Computed values

Ti4CuZn, (110)-oriented film, ~10 Å thick, outermost Cu replaced by Ni
functional: HSE06
magnetic moment: 0.3 μB/atom

PuCu2Si2 (I4/mmm), (1 0 0) surface plane, 3.9-Å-thick slab
functional: LDA
remark: not the ground state
magnetic moment: 1.0 μB/atom

TaNb2Mn3 (P4/mmm), (1 1 0) surface plane, 4.3-Å-thick slab
functional: HSE06
magnetic moment: 0.9 μB/atom

Fe4Pt (I4/m), (1 1 0) surface plane, 13.8-Å-thick slab
functional: r²SCAN+rVV10
magnetic moment: 2.5 μB/atom

NiAgCu4 (P-3m1)
functional: HSE06
magnetic moment: 0.2 μB/atom

FePt4Zn (P4/mmm), (1 0 1) surface plane, 10.6-Å-thick slab
functional: r²SCAN
magnetic moment: 0.7 μB/atom

CeAl (Cmcm), (1 1 0) surface plane, 20.2-Å-thick slab
functional: PBEsol
magnetic moment: 0.4 μB/atom

Fe4Ir, (110)-oriented film, ~9 Å thick ({310} of the parent cubic lattice), outermost Fe replaced by Mo
functional: PBEsol
magnetic moment: 1.5 μB/atom

Ni2P2O7 (C2/m)
functional: HSE06
remark: not the ground state
magnetic moment: 0.4 μB/atom

CmPd3, (111)-oriented film, thickness ≈ 7 Å, Zr substituted for the outermost Cm
functional: r²SCAN
magnetic moment: 0.6 μB/atom

Fe2Pd6Cu (Fmmm), (100) surface, 7.8 Å film
functional: r²SCAN
magnetic moment: 0.9 μB/atom

FeCo2Ni2 (R3m)
functional: r²SCAN
magnetic moment: 1.6 μB/atom

Cu2V2O7 (Fdd2), (010) surface, 10.2 Å film
functional: HISS
remark: not the ground state
magnetic moment: 0.2 μB/atom

Ir2Co2NiAl5, (110)-oriented film, film thickness ca. 8 Å, Miller indices {101} in the underlying tetragonal lattice, Pt substitution at the outermost Al positions
functional: PBEsol
magnetic moment: 0.1 μB/atom

FeRh2Ge (I4/mmm), (1 0 0) surface plane, 4.0-Å-thick slab
functional: PBEsol+SOC
magnetic moment: 1.0 μB/atom

YFeB (P4/nmm), (1 0 0) surface plane, 12.3-Å-thick slab
functional: PBEsol
magnetic moment: 0.1 μB/atom

Sc5CoAg4 (P4/mmm)
functional: r²SCAN+rVV10
magnetic moment: 0.1 μB/atom

OsO2Cl2 (I4/mmm)
functional: HISS
magnetic moment: 0.2 μB/atom

CoAu2AgIn (P3m1), (11-20) surface plane, 8.7-Å-thick slab
functional: HISS
magnetic moment: 0.4 μB/atom

Hf5TaFe4 (P4/mmm), (1 1 0) surface plane, 6.6-Å-thick slab
functional: r²SCAN
remark: doubtful
magnetic moment: 0.4 μB/atom

CrRh2Te4 (C2/m), (1 1 0) surface plane, 11.3-Å-thick slab
functional: r²SCAN
magnetic moment: 0.6 μB/atom

rhombohedral NdOF
functional: r²SCAN+SOC
magnetic moment: 1.0 μB/atom

Cr2AgS4 (C2/m), (001) surface, 10.5 Å film
functional: LDA
magnetic moment: 0.4 μB/atom

Fe2Co5Si (Pbam), (1 0 0) surface plane, 7.2-Å-thick slab
functional: PBEsol
magnetic moment: 1.5 μB/atom

Gd2YZn6Al6 (Fmmm)
functional: PBEsol
magnetic moment: 0.9 μB/atom

Mg2NiCoSb2 (Ibam)
functional: r²SCAN
magnetic moment: 0.2 μB/atom

Mn2VS4 (C2/m)
functional: r²SCAN
magnetic moment: 1.6 μB/atom

UV2O6 (P-31m), (11-20) surface, 4.9 Å film
functional: r²SCAN
magnetic moment: 0.2 μB/atom

MnGe2 (I4/mcm), (1 0 1) surface plane, 13.2-Å-thick slab
functional: PBEsol
magnetic moment: 0.5 μB/atom

Co4Pt5Ni (P4/mmm), (1 1 0) surface plane, 5.7-Å-thick slab
functional: r²SCAN
magnetic moment: 1.2 μB/atom

Co2Ni (I4/mmm), (1 1 0) surface plane, 5.2-Å-thick slab
functional: r²SCAN
magnetic moment: 1.5 μB/atom

Ir2CoNi, (100)-oriented film, ~7 Å thick
functional: HSE06
magnetic moment: 0.9 μB/atom